Simulation summary

2H-phase MoS2 (P63/mmc) with 1% I-for-S substitution (dopant concentration 3.7×10²⁰ cm⁻³), bulk layered host at its undoped r2SCAN+rVV10 lattice constants, regularly spaced neutral dopants, without spin-orbit effects; LAK on r²SCAN+rVV10 geometries (remark: not checked against measurements; its carriers are neither clearly free nor bound); theoretical mean in-gap impurity-band position ⟨EIB⟩ − E_VBM (majority spin): 0.96 eV; theoretical lower edge of the majority-spin in-gap impurity band relative to the VBM: 0.89 eV; theoretical top of the spin-up (majority) in-gap impurity band, referenced to the valence band top: 1.01 eV; occupied fraction of the impurity-derived majority-spin gap states: 50 %; I contribution to the majority-spin impurity band in the band gap: 9 %; weight of the majority-spin in-gap impurity band on the neighbors of I: 51 %
Sn-substituted InAlP2 (P-4m2, 12.5% of the In sublattice, dopant concentration 1.4×10²¹ cm⁻³), ordered alloy, periodic dopants in charge state q = 0, undoped lattice parameters from r2SCAN, w/o SOC; TASK on r²SCAN geometries (remark: not checked against measurements; its carriers are neither clearly free nor bound); theoretical mean in-gap impurity-band position ⟨EIB⟩ − E_VBM (majority spin): 2.25 eV; theoretical lower edge of the majority-spin in-gap impurity band relative to the VBM: 1.82 eV; theoretical top of the spin-up (majority) in-gap impurity band, referenced to the valence band top: 2.43 eV; occupied fraction of the impurity-derived majority-spin gap states: 85 %; Sn contribution to the majority-spin impurity band in the band gap: 28 %; weight of the majority-spin in-gap impurity band on the neighbors of Sn: 44 %
N-doped diamond (Fd-3m) with [N] = 5.5×10²¹ cm⁻³ (3.12 at.% on C sites), without spin-orbit coupling, r2SCAN cell size and shape kept as before doping, periodically spaced neutral dopants, local point group 3m; LAK on r²SCAN geometries (remark: not checked against measurements); theoretical mean in-gap impurity-band position ⟨EIB⟩ − E_VBM (majority spin): 2.46 eV; theoretical lower edge of the majority-spin in-gap impurity band relative to the VBM: 2.05 eV; theoretical top of the spin-up (majority) in-gap impurity band, referenced to the valence band top: 2.79 eV; occupied fraction of the impurity-derived majority-spin gap states: 100 %; N contribution to the majority-spin impurity band in the band gap: 27 %; weight of the majority-spin in-gap impurity band on the neighbors of N: 48 %